We ran GGA-PBEsol on H solute atom at the [001] symmetric tilt Σ5 (310) grain boundary in face-centred cubic Rh (Γ = 1/0.91 atoms/nm²) (remark: the same calculation in r2SCAN missed its lab check) and found that its lowest segregation energy, referenced to an interstitial site in bulk Rh (negative values favour segregation) is -0.34 eV. We ran CCSD(T)//ωB97X-D3(BJ) on gas-phase negative ion formation via e⁻ + SnHI₂ → SnHI⁻ + I (remark: not checked against measurements) and found that its thermochemical onset at 0 K is -0.31 eV. We ran ωB97M-V without VV10//ωB97X-D3(BJ) on gaseous IrO(OH) (name: hydroxooxoiridium) (remark: not checked against measurements) and found that its electronic contribution to the mean static polarizability is 6.74 Å³. We ran r²SCAN on a Ga atom (neighbours O at 1.82, 1.86 and 1.88 Å; nearest metal In at 3.25 Å; 2.13 Å from the defect) with the most spin in its sphere at an O vacancy (charge +1; the missing O was bonded to 1 In and 2 Ga; nearest metals Ga at 2.1 Å, Ga at 2.5 Å, In at 2.6 Å, In at 3.3 Å and Ga at 3.3 Å) in amorphous In-Ga-O with In:Ga = 2:1 (remark: not checked against measurements; a learned potential made the glass; it may ionize in a larger cell; this method's Ga and In couplings were 30 to 70% too small in two measured radicals; the isotropic part lacks core polarization; this form is never the stable one in HSE06) and found that its isotropic ⁶⁹Ga hyperfine interaction A_iso is 2232 MHz, its gallium-69 principal hyperfine value of least magnitude is 2173 MHz, its ⁶⁹Ga hyperfine coupling Ayy (intermediate-magnitude principal value) is 2174 MHz and its ⁶⁹Ga hyperfine coupling Azz (largest-magnitude principal value) is 2349 MHz.